Li16Mn7HfTe8O48 (space group R3) by r2SCAN+U => net moment 0.3 μB per atom